Calculated properties

formula  symmetry  functional  computed electronic band gap Eg in the nonpolar reference state [eV]
MgCd2S3  Cmc21  r²SCAN  1.88
monoclinic bismuth molybdenum oxide Bi14Mo5O36  C2  r²SCAN  1.63